Simulation summary

IrNiCu2Al4 (Cmm2), Co substituting for Ir, 1 in 4
functional: DFT-r2SCAN
substitution energy E_sub: 1.27 eV

InSbSe, lead substituting for antimony (site 2 of 2) in a sheet, substitution level 1/12
functional: MACE-MPA-0 (machine-learned potential)
substitution energy E_sub: 0.19 eV

tetragonal Hf5Te4 (#87), silver substituting for hafnium (13-fold site), substitution level 1/15
functional: vdW-DF-cx
remark: doubtful: it includes the strain energy of another functional's geometry
substitution energy E_sub: 1.59 eV

monoclinic GdTaO4 (#13), tin substituting for tantalum, substitution level 1/4
functional: PET-OMat-S (machine-learned potential)
substitution energy E_sub: 6.15 eV

Zr3TaSi2 (Fmm2), Nb substituting for Ta, 1 in 6
functional: DFT-r2SCAN
substitution energy E_sub: -0.11 eV

hexagonal BaMoO3 (#194), antimony substituting for molybdenum, substitution level 1/8
functional: PET-MAD-S 1.6 (machine-learned potential)
substitution energy E_sub: 3.55 eV

TiV2MoN4 (P3m1), Sb substituting for Mo, 1 in 4
functional: DFT-HSE06
substitution energy E_sub: 5.95 eV

cubic Ca2AuAg (#225), lead substituting for gold, substitution level 1/8
functional: DFT-HSE06
remark: doubtful
substitution energy E_sub: 0.01 eV

cubic V6AlSn (#200), cadmium substituting for aluminum, substitution level 1/4
functional: DFT (LDA)
remark: doubtful: it includes the strain energy of another functional's geometry
substitution energy E_sub: 1.67 eV

Lu4NiGa12 (Im-3m), Zr substituting for Lu, 1 in 8
functional: PET-OMat-S (machine-learned potential)
substitution energy E_sub: 0.22 eV

V3Ni (Pm-3n), Sb substituting for Ni, 1 in 8
functional: PET-OMat-S (machine-learned potential)
substitution energy E_sub: 0.47 eV

monoclinic Au7AgIn2Sn2 (#12), aluminum substituting for tin, substitution level 1/4
functional: r²SCAN+SOC
remark: doubtful: it includes the strain energy of another functional's geometry
substitution energy E_sub: 0.14 eV

alpha-OsP4, ruthenium substituting for osmium, substitution level 1/6
functional: DFT (LDA)
remark: doubtful: it includes the strain energy of another functional's geometry
substitution energy E_sub: -0.35 eV

hexagonal YInO3 (#185), lead substituting for indium, substitution level 1/6
functional: vdW-DF2
substitution energy E_sub: 2.02 eV

η-carbide Nb3Cr3C, tungsten substituting for chromium (6-fold site), substitution level 1/12
functional: optB88-vdW
remark: doubtful: it includes the strain energy of another functional's geometry
substitution energy E_sub: 0.00 eV

V3Cu2 (I4/mmm), Ni substituting for Cu, 1 in 10
functional: DFT-HSE06
remark: doubtful: it includes the strain energy of another functional's geometry
substitution energy E_sub: -0.42 eV